Formula	Symmetry	Case	Method	Remark	Result
interstitially incorporated Sb in amorphous La₂O₃	-	charge state +5, EF at midgap, averaged over the lowest-energy site of each cell	PBEsol on r2SCAN geometries	not checked against measurements; a learned potential made the glass; charge or spin leaves the guest in some cells; an electronic state is unsure; the glass settled further in some cells	solution energy (against bulk Sb) 1.69 eV; solution energy (against a free Sb atom) -1.41 eV
molybdenum monophosphide (MoP)	P-6m2	La_Mo defect	RPBE on r2SCAN geometries	not checked against measurements	solution energy (against bulk La and bulk Mo) 2.59 eV
RhAl	Pm-3m	Os on Al's site	r2SCAN	not checked against measurements	solution energy (against bulk Os and bulk Al) 4.59 eV
niobium trialuminide (NbAl₃)	I4/mmm	W_Nb defect, element-rich limits at μi = μi(pure element) or where a vacancy formation energy reaches zero, other compounds neglected	optB86b-vdW on r2SCAN geometries	not checked against measurements	solution energy (Nb-rich, W from bulk W) 1.04 eV; solution energy (Al-rich, W from bulk W) -0.64 eV
MgAl₂O₄ glass	-	one H2 molecule, most stable location in one simulation box, center-to-nearest-atom distance in undisturbed glass: 2.34 Å, shortest contact: H···O 2.23 Å	r2SCAN+rVV10	not checked against measurements; a learned potential made the glass	solution energy (from the free gas, negative if bound) -0.08 eV; zero-point correction to the solution energy 0.13 eV
added iridium atom in amorphous SiOₓ at x = 1.5	-	charge state +3, EF at midgap, averaged over the lowest-energy site of each cell	HSE06 on r2SCAN geometries	not checked against measurements; the glass is a bond-switching model	solution energy (against a free Ir atom) 0.17 eV
nickel monoaluminide (NiAl)	Pm-3m	Sc_Al defect	r2SCAN	not checked against measurements	solution energy (against bulk Sc and bulk Al) 0.64 eV
gold dialuminide (AuAl₂)	Fm-3m	Fe_Al defect, element-rich limits at μi = μi(pure element) or where a vacancy formation energy reaches zero, other compounds neglected	PBEsol on r2SCAN geometries	not checked against measurements	solution energy (Au-rich, Fe from bulk Fe) 1.12 eV; solution energy (Al-rich, Fe from bulk Fe) 1.80 eV
trimolybdenum silicide (Mo₃Si)	Pm-3n	Li_Mo defect, element-rich limits at μi = μi(pure element) or where a vacancy formation energy reaches zero, other compounds neglected	optB86b-vdW on r2SCAN geometries	not checked against measurements	solution energy (Mo-rich, Li from bulk Li) 1.14 eV; solution energy (Si-rich, Li from bulk Li) 0.73 eV
Ta2N	P-31m	Fe on N's site, the lowest of the inequivalent sites, rich limits set by the pure elements or spontaneous vacancies, ignoring other compounds	optB86b-vdW on r2SCAN geometries	not checked against measurements	solution energy (Ta-rich, Fe from bulk Fe) 3.01 eV; solution energy (N-rich, Fe from bulk Fe) 6.10 eV
interstitially incorporated Sr in amorphous Si₂N₂O	-	charge state +2, EF at midgap, averaged over the lowest-energy site of each cell	HSE06 on r2SCAN geometries	not checked against measurements; a learned potential made the glass; the guest binds to a flaw of the glass in some cells	solution energy (against a free Sr atom) -3.34 eV
tungsten hemicarbide (W₂C)	P-31m	Rh_C defect, most favorable crystallographically distinct site	r2SCAN	not checked against measurements	solution energy (against bulk Rh and diamond) 4.16 eV
interstitially incorporated V in amorphous Ru₅₀Ti₅₀	-	atom relaxed after insertion at the largest voids, unweighted mean over sites	RPBE on r2SCAN geometries	not checked against measurements; a learned potential made the glass	solution energy (against bulk V) 0.17 eV
tungsten monocarbide (WC)	P-6m2	V_C–P complex, P with 6 W and 8 C neighbors, incl. vacancy formation, μ_P from PH₃ with H₂ released, μ_C from pure C	r2SCAN+rVV10 on rescaled r2SCAN geometries	not checked against measurements	solution energy (without zero-point energy) 0.97 eV; solution energy (with zero-point energy from r2SCAN) 0.83 eV
iridium(IV) oxide (IrO₂)	P4₂/mnm	V_Ir–B complex, B coordinated by 3 O, vacancy formation energy included, referenced to α-rhombohedral B and elemental Ir	r2SCAN+rVV10 on rescaled r2SCAN geometries	not checked against measurements	solution energy (without zero-point energy) -1.45 eV
an extra W atom in amorphous LaAlO3	-	charge +1, Fermi level at mid-gap, mean over cells' lowest sites	r2SCAN+rVV10 on r2SCAN geometries	not checked against measurements; a learned potential made the glass	solution energy (against bulk W) 3.70 eV; solution energy (against a free W atom) -4.65 eV
interstitially incorporated Rh in amorphous TiSi₂O₆	-	charge 0 e, most stable site in each amorphous cell, cell-averaged	PBEsol on r2SCAN geometries	not checked against measurements; a learned potential made the glass	solution energy (against bulk Rh) 2.99 eV; solution energy (against a free Rh atom) -3.68 eV
RuSi	Pm-3m	Nb on Ru's site, rich limits set by the pure elements or spontaneous vacancies, ignoring other compounds	r2SCAN	not checked against measurements; may not be converged with the cell's size	solution energy (Ru-rich, Nb from bulk Nb) 0.50 eV; solution energy (Si-rich, Nb from bulk Nb) 0.23 eV
an extra Ni atom in amorphous TiO2	-	charge +3, Fermi level at mid-gap, mean over cells' lowest sites	PBEsol on r2SCAN geometries	not checked against measurements; a learned potential made the glass	solution energy (against bulk Ni) -0.19 eV; solution energy (against a free Ni atom) -5.65 eV
TiAl	P4/mmm	He trapped at a vacancy of Al, He next to 5 Ti and 7 Al, one Ti atom moved from its own site to a site of Al, including the vacancy's formation, He taken from He gas, removed Al referred to the pure element	r2SCAN+rVV10 on rescaled r2SCAN geometries	not checked against measurements; run without spin, though r2SCAN would give the crystal moments	solution energy (without zero-point energy) 4.49 eV; solution energy (with zero-point energy from r2SCAN) 4.55 eV
ruthenium monoaluminide (RuAl)	Pm-3m	K_Al defect, element-rich limits at μi = μi(pure element) or where a vacancy formation energy reaches zero, other compounds neglected	optB86b-vdW on r2SCAN geometries	not checked against measurements	solution energy (Ru-rich, K from bulk K) 6.26 eV; solution energy (Al-rich, K from bulk K) 7.52 eV
amorphous Ta2O5	-	one triplet O2 molecule, at one cell's lowest site, centred 2.45 Å from the nearest atom of the undisturbed glass, closest contact O to O 2.60 Å	PBE0-D3(BJ) on r2SCAN+rVV10 geometries	not checked against measurements; a learned potential made the glass; the search can miss sites where the gas takes an electron or reacts	solution energy (from the free gas, negative if bound) 0.23 eV
TiB2	P6/mmm	Pt on B's site, rich limits set by the pure elements or spontaneous vacancies, ignoring other compounds	PBEsol on r2SCAN geometries	not checked against measurements; may not be converged with the cell's size	solution energy (Ti-rich, Pt from bulk Pt) 4.01 eV; solution energy (B-rich, Pt from bulk Pt) 5.71 eV
moly disilicide (MoSi₂)	I4/mmm	Ga_Mo defect, element-rich limits at μi = μi(pure element) or where a vacancy formation energy reaches zero, other compounds neglected	PBEsol on r2SCAN geometries	not checked against measurements; may not be converged with the cell's size	solution energy (Mo-rich, Ga from bulk Ga) 4.42 eV; solution energy (Si-rich, Ga from bulk Ga) 2.62 eV